Simulation summary

formula	symmetry	theory	remark	enthalpy of mixing ΔH_mix from the P63/mmc end members Na₂CO₃ and Li₂CO₃ [meV per atom]
hexagonal NaLiCO₃	P6₃/mmc, #194	SevenNet-l3i5+D3(BJ) (machine-learned potential)	doubtful: the cell and its end members may not have kept one structure	80.52
NaLi3C2O6	P-3m1	RPA@r2SCAN	doubtful: the cell and its end members may not have kept one structure	37.52
Na3LiC2O6	P-6m2	HSE06	doubtful: the cell and its end members may not have kept one structure	38.02